First-principles data

According to DD-PBE0, interstitial O in non-crystalline InGaZnO4 (site with a peroxide local minimum at q = 0, O–cation distances 2.16 Å (In) and 2.40 Å (In) at one end, 1.86 Å (Ga) and 2.24 Å (In) at the other) (remark: a learned potential made the glass; not checked against measurements, and a related check on crystals missed; a single hole may be bound too weakly; one site in one model) has an effective correlation energy U of -0.75 eV.